First-principles data

When perovskite SrTiO$_{3}$:Zr (1 Zr_Ti per 4 f.u.) ((110) epilayer with +2% biaxial strain, sp. gr. P1, pseudocubic a ≤ b) is calculated with DFT-PBEsol (remark: not checked against measurements; for one orientation of the dopants; the cell is polar, so this may be a frozen ferroelectric's response; omits the quantum motion that keeps real SrTiO3 non-polar; includes local shifts around the defects), the ionic polarisation (point-charge model, formal valences) is 18.2 μC/cm2.
When perovskite SrTiO$_{3}$:Zr (6 Zr_Ti per 8 f.u.) (one quasirandom arrangement, vanishing stress tensor, sp. gr. P21, pseudocubic directions labeled so that a ≤ b ≤ c) is calculated with DFT (LDA) (remark: not checked against measurements; the cell is polar, so this may be a frozen ferroelectric's response; omits the quantum motion that keeps real SrTiO3 non-polar; includes local shifts around the defects), the ionic polarisation (point-charge model, formal valences) is 5.8 μC/cm2.
When perovskite SrTiO$_{3}$:Ca (4 Ca_Sr per 8 f.u.) (one quasi-random cell, (001) film at -2% biaxial strain, space group P42mc, pseudocubic axes a ≤ b) is calculated with DFT-PBEsol (remark: not checked against measurements; the perovskite cell's tilts and polarity may come from its cation order; for one orientation of the dopants; the cell is polar, so this may be a frozen ferroelectric's response; omits the quantum motion that keeps real SrTiO3 non-polar; includes local shifts around the defects), the ionic polarisation (point-charge model, formal valences) is 40.8 μC/cm2.
When rutile TiO2 with 1 Sr for Ti and 1 O vacancy in 8 formula units (lowest arrangement found, stress-free, space group Cm, the ideal rutile cell's axes a ≤ b) is calculated with DFT (LDA) (remark: not checked against measurements; the cell is polar, so this may be a frozen ferroelectric's response; its symmetry isn't settled; undoped rutile TiO2 comes out much too soft; includes local shifts around the defects), the ionic polarisation (point-charge model, formal valences) is 3.5 μC/cm2.
When rutile TiO2 with 2 La for Ti and 2 interstitial H in 8 formula units (lowest arrangement found, stress-free, space group P1, the ideal rutile cell's axes a ≤ b) is calculated with DFT-PBEsol (remark: not checked against measurements; the rutile cell is probably only metastable; the rutile cell is partly reconstructed; functionals disagree on whether it's polar; the cell is polar, so this may be a frozen ferroelectric's response; undoped rutile TiO2 comes out much too soft; includes local shifts around the defects), the ionic polarisation (point-charge model, formal valences) is 11.3 μC/cm2.
We ran DFT (LDA) on perovskite SrTiO$_{3}$:Ba (1 Ba_Sr per 4 f.u.) ((001) layer, +3% equibiaxial strain, Pm space group, pc axes a ≤ b) (remark: not checked against measurements; for one orientation of the dopants; the cell is polar, so this may be a frozen ferroelectric's response; omits the quantum motion that keeps real SrTiO3 non-polar; includes local shifts around the defects) and found that its ionic polarisation (point-charge model, formal valences) is 30.1 μC/cm2.
We ran DFT (LDA) on rutile TiO2 with 2 Al for Ti and 1 O vacancy in 16 formula units (lowest arrangement found, (110) film clamped to the lattice of RuO2, space group Cm, the ideal rutile cell's axes a ≤ b) (remark: not checked against measurements; the rutile cell can't hold a distortion that may lower it; for one orientation of the dopants; the cell is polar, so this may be a frozen ferroelectric's response; undoped rutile TiO2 comes out much too soft; includes local shifts around the defects) and found that its ionic polarisation (point-charge model, formal valences) is 20.8 μC/cm2.
We ran DFT (LDA) on Ga/F co-doped BaTiO$_{3}$ perovskite (1 Ga replacing Ti and 1 F replacing O per 8 f.u.) (lowest-energy configuration found, zero stress, space group Cm, pseudocubic axes with a ≤ b ≤ c) (remark: not checked against measurements; the cell is polar, so this may be a frozen ferroelectric's response; includes local shifts around the defects) and found that its ionic polarisation (point-charge model, formal valences) is 14.6 μC/cm2.
We ran DFT (LDA) on rutile TiO$_{2}$ ((111) film biaxially strained by -2%, space group C2/m, indexed on the ideal rutile cell with a ≤ b) (remark: not checked against measurements; functionals disagree on whether it's polar; undoped rutile TiO2 comes out much too soft) and found that its ionic polarisation (point-charge model, formal valences) is 0.0 μC/cm2.
We ran DFT-PBEsol on perovskite BaTiO$_{3}$:Mg (1 Mg_Ba per 8 f.u.) (space group P4mm, zero stress, pseudocubic axes with a ≤ b ≤ c) (remark: not checked against measurements; the cell is polar, so this may be a frozen ferroelectric's response; includes local shifts around the defects) and found that its ionic polarisation (point-charge model, formal valences) is 37.3 μC/cm2.
When BaTiO$_{3}$ perovskite with 2 Y on Ba sites and 1 barium vacancy per 8 f.u. (zero-stress geometry in P4mm, lowest-energy atomic arrangement found, axes chosen so that a$_{pc}$ ≤ b$_{pc}$ ≤ c$_{pc}$) is calculated with r2SCAN+rVV10 (remark: not checked against measurements; functionals give different forms of the perovskite cell; the cell is polar, so this may be a frozen ferroelectric's response; includes local shifts around the defects), the ionic polarisation (point-charge model, formal valences) is 52.9 μC/cm2.
We ran DFT-PBEsol on anatase TiO2 with 1 Sc for Ti and 1 Cl for O in 8 formula units (lowest arrangement found, stress-free, space group P1, the ideal anatase cell's axes a ≤ b) (remark: not checked against measurements; functionals give different space groups; the cell is polar, so this may be a frozen ferroelectric's response; includes local shifts around the defects) and found that its ionic polarisation (point-charge model, formal valences) is 9.1 μC/cm2.